Simulation summary

amorphous InGaZnO4 of low density (5.24 g/cm³), In atom (with a share of the trapped electrons; neighbours O at 2.10, 2.20 and 2.29 Å; nearest metal In at 2.74 Å; 4.5 Å from the defect) at interstitial H (charge -1; as a hydroxyl; nearest metals Zn at 2.6 Å, In at 2.7 Å, In at 2.7 Å, Ga at 3.0 Å and Ga at 3.3 Å) by r2SCAN meta-GGA (remark: such values missed their lab check, which had only other elements; a learned potential made the glass; metals trap two of the electrons, and in HSE06 such forms are almost never as stable as charge +1; includes a lasting rearrangement of the glass) => ¹¹⁵In NQCC (C_Q) -424 MHz, EFG tensor asymmetry 0.24